DFT results

Crystal & Symmetry & Theory & Result \\
\hline
orthorhombic TiNaCsO$_3$ & Cmcm & r²SCANh & average volume per atom 15.7 A^3/atom \\
cubic AlNiMoW & F-43m & PBEsol+DMFT & largest persistent d-electron local moment in the paramagnet 0.141 μB; largest instantaneous d-shell magnetic moment 1.661 μB; m*/m$_{band}$ 1.211 \\